{"formula": "CrCoGe", "sg": "P63/mmc", "case": "Ga substituting for Ge, 1 in 12", "xc": "r²SCAN", "remark": "doubtful", "substitution energy E_sub [eV]": 0.13}
{"formula": "hexagonal Fe3Si(0001)", "sg": "P63/mmc", "case": "6.1 Å thick film", "xc": "r²SCAN", "density of electronic states g(E) within roughly 0.2 eV on either side of the Fermi level [states/eV per atom]": 0.643, "spin polarization P close to the Fermi level [%]": -55.19, "largest on-site spin moment [Bohr magnetons]": 2.815}
{"formula": "tetragonal Cs2MoOBr5", "sg": "I4mm", "case": "N_{O}, site fraction 1/4", "xc": "r²SCAN", "substitution energy E_sub [eV]": 3.28}
{"formula": "V10Mo", "sg": "C2/m", "case": "(100) surface, 15.9 Å film", "xc": "r²SCAN", "E_vac − EF [eV]": 3.63}
{"formula": "tetragonal CrMn2Ni", "sg": "P4/mmm", "xc": "MEAM (force field)", "softest optical mode frequency at q = 0 (negative if unstable) [cm-1]": 167.0}
{"formula": "Zr2NiCu", "sg": "P21/m", "xc": "PBEsol", "atomic volume [Å3/atom]": 16.6}
{"formula": "triclinic Ag2AlAsS4", "sg": "P1", "case": "Sn_{As}, site fraction 1/4", "xc": "DSH", "net spin magnetization integrated over the cell [Bohr magnetons]": 1, "largest on-site spin moment [Bohr magnetons]": 0.235}
{"formula": "orthorhombic Zn4S3Se", "sg": "Pmc21", "case": "Ga_{Zn} (site 2 of 4), site fraction 1/16", "xc": "CAM-B3LYP", "remark": "doubtful", "net spin magnetization integrated over the cell [Bohr magnetons]": 0.500, "largest on-site spin moment [Bohr magnetons]": 0.150}
{"formula": "monoclinic GaAl4B3N8", "sg": "Cm", "case": "Va_{N}^{0} (site 2 of 8), 32-atom simulation cell, with respect to the elemental phases", "xc": "PBEsol", "E_form [eV]": 4.80}
{"formula": "cubic HfAuCu4", "sg": "F-43m", "case": "Va_{Au}^{0}, 24-atom simulation cell", "xc": "optB86b-vdW", "density of electronic states g(E) within roughly 0.4 eV on either side of the Fermi level [states/eV per atom]": 0.457}
{"formula": "monoclinic PbSnSSe(010)", "sg": "Cm", "case": "10.6 Å thick film", "xc": "HSE06", "computed minimum vertical band gap [eV]": 1.529}
{"formula": "hexagonal Ir3Ni", "sg": "P-6m2", "case": "Ni_{Ir}^{0} (next to 9 Ir and 3 Ni), 36-atom simulation cell", "xc": "HSE06", "density of electronic states g(E) within roughly 0.4 eV on either side of the Fermi level [states/eV per atom]": 0.906}